Calculated properties

We ran SOGGA on the (110) surface of In2Se in C2/m (7.8 Å film) and found that its work function Φ is 4.49 eV. We ran DFT (r2SCAN) on the cubic VCr2Mn(110) surface in F-43m (10.0 Å film) (remark: doubtful: the run may have ended in a false, metastable or unconverged electronic or spin state) and found that its ⟨d_NN⟩ is 2.521 Å, its separation of the film's two opposite outermost atomic planes is 8.908 Å and its minimum nearest-neighbour distance is 2.441 Å. When the trigonal CeTi2O6(10-11) surface in P-31m (13.0 Å film) is calculated with DFT (r2SCAN), the calculated min. direct gap is 1.820 eV. Experiment gives bulk CeTi2O6 (C2/m) a band gap of 2.7 eV. We ran r2SCAN+D3(BJ) on triclinic Zn3P2O8 in P-1 and found that its effective mass of electrons is 0.43 m0. We ran r2SCAN+D3(BJ) on the tetragonal LaOsGe3(100) surface in I4mm (4.4 Å film) and found that its D(E) averaged from about 0.2 eV below to about 0.2 eV above E_F is 0.489 states/eV per atom. We ran vdW-DF2 on the Ti_Zn^{×} defect in tetragonal Ti2ZnAl in P4/mmm (32-atom cell, from the pure elements) (remark: doubtful: it includes the strain energy of another functional's geometry) and found that its formation energy is 0.97 eV. We ran DFT (PBEsol) on the V_Ge^{×} defect (4-fold site) in tetragonal La2Pd4InGe3 in P-4m2 (30-atom cell) and found that its D(E) averaged from about 0.4 eV below to about 0.4 eV above E_F is 0.666 states/eV per atom. When the orthorhombic In2STe2(100) surface in Imm2 (8.7 Å film) is calculated with DFT (PBEsol), the valence band maximum below the vacuum level is 5.43 eV. When the (001) surface of ZrTi2V2N5 in I4/mmm (10.6 Å film) is calculated with r2SCAN+SOC, the work function Φ is 2.96 eV. When the Ru_Rh defect (site 2 of 3) in orthorhombic Sr2MgRh4As3 in C222 (1 in 12) is calculated with DFT (PBEsol), the D(E) averaged from about 0.4 eV below to about 0.4 eV above E_F is 0.525 states/eV per atom. When a nanosheet of rhombohedral HfSeHBr in R3m (2 layers) is calculated with HSE06+D3(BJ) (remark: doubtful), the electron affinity is 4.95 eV. We ran rVV10 on a sheet of Ca2MnI6 in P-31m (1 layer) and found that its enthalpy of formation is -1.48 eV per atom. We ran LAK on the Al_Co^{×} defect in tetragonal TaCoAl2 in P4/mmm (32-atom cell, from the pure elements) (remark: doubtful: it includes the strain energy of another functional's geometry) and found that its formation energy is 1.15 eV. When MnPd10 in C2/m is calculated with SevenNet-l3i5 (machine-learned potential), the average volume per atom is 15.3 Å³ per atom. When MgZn3SeTe3 in Cm is calculated with hybrid DFT (HSE06), the calculated largest energy gap near the Fermi level is 1.998 eV and the calculated HOMO-LUMO gap is 1.998 eV. We ran HISS+SOC on trigonal HfZrCN in P3m1 and found that its D(E) averaged from about 0.4 eV below to about 0.4 eV above E_F is 0.178 states/eV per atom.